We ran r2SCAN+rVV10 on the band of the bend of GeH bonded to three Si (2 modes per cell) at the reacting site before the step H* + H* → H2(g) (at neighbouring atoms of two dimers in one row (Si-H and Ge-H)) on otherwise clean Si(001)-2×1 (2.4 nm² cell) (remark: not checked against measurements; this method's intensities are noisy on Si and Ge, and weak ones by twofold or more) and found that its infrared intensity per cell for polarization perpendicular to the surface is 0.0 km/mol.
We ran r2SCAN+rVV10 on the band of the Si-O stretch of O bonded to two Si (mixed with the O-Si stretch of SiH3 bonded to O; one mode per cell) at the reacting site after the step O-H* + SiH3(NiPr2) → O-SiH3* + HNiPr2 on α-cristobalite SiO2(101) with 4.9 single silanols per nm² (1.6 nm² cell) (remark: not checked against measurements; the product may have lower forms) and found that its infrared intensity per cell for polarization perpendicular to the surface is 230 km/mol.